DFT results

amorphous oxide of Ga and Zn in the atomic ratio 1:5, Zn atom (bonded to 5 O; 2.71 Å from the defect) at interstitial H (charge +1; as a hydroxyl; nearest metals Ga at 2.4 Å, Zn at 2.4 Å, Zn at 2.5 Å, Ga at 2.6 Å and Zn at 2.7 Å) by HSE06 on r2SCAN geometries (remark: such values missed their lab check; a learned potential made the glass) -> ⁶⁷Zn quadrupole coupling C_Q (eQV_zz/h) -11.5 MHz
amorphous oxide of In and Zn in the atomic ratio 1:2, Zn atom (neighbours O at 1.90, 2.02 and 2.05 Å; H at 1.60 Å; nearest metal Zn at 2.92 Å; 1.6 Å from the defect) at interstitial H (charge -1; as H on metal; nearest metals Zn at 1.6 Å, In at 2.2 Å, Zn at 2.4 Å, In at 3.1 Å and Zn at 3.1 Å) by LAK on r2SCAN geometries (remark: such values missed their lab check; a learned potential made the glass; usually not the lowest form at this charge) -> ⁶⁷Zn quadrupole coupling C_Q (eQV_zz/h) -24.0 MHz, electric-field-gradient (EFG) asymmetry η 0.72
amorphous In-Ga-Zn oxide (In:Ga:Zn = 2:1:3), Zn atom (bonded to 4 O; 2.64 Å from the defect) at interstitial H (charge -1; as a hydroxyl; nearest metals Zn at 2.5 Å, In at 2.5 Å, Zn at 2.5 Å, Zn at 2.6 Å and In at 2.7 Å) by LAK on r2SCAN geometries (remark: such values missed their lab check; a learned potential made the glass; it may ionize in a larger cell; metals trap two of the electrons, and in HSE06 such forms are almost never as stable as charge +1) -> ⁶⁷Zn quadrupole coupling C_Q (eQV_zz/h) 18.7 MHz
amorphous oxide of In and Zn in the atomic ratio 1:5, Zn atom (neighbours O at 1.94, 1.96, 1.99 and 2.07 Å; nearest metal Zn at 2.76 Å; 2.83 Å from the defect) at interstitial H (charge +1; as a hydroxyl; nearest metals In at 2.5 Å, Zn at 2.5 Å, Zn at 2.6 Å, Zn at 2.8 Å and Zn at 2.8 Å) by HSE06 on r2SCAN geometries (remark: such values missed their lab check; a learned potential made the glass; includes a lasting rearrangement of the glass) -> ⁶⁷Zn quadrupole coupling C_Q (eQV_zz/h) 17.3 MHz, electric-field-gradient (EFG) asymmetry η 0.37
amorphous oxide of Ga and Zn in the atomic ratio 1:2, Zn atom (bonded to 4 O; 4.00 Å from the defect) at an O vacancy holding two H (charge 0; as two H on metals; the missing O was bonded to 2 Ga and 1 Zn; nearest metals Zn at 1.7 Å, Ga at 2.3 Å, Ga at 2.3 Å, Zn at 3.4 Å and Ga at 3.4 Å) by r²SCAN (remark: such values missed their lab check; a learned potential made the glass) -> ⁶⁷Zn quadrupole coupling C_Q (eQV_zz/h) 30.9 MHz, electric-field-gradient (EFG) asymmetry η 0.54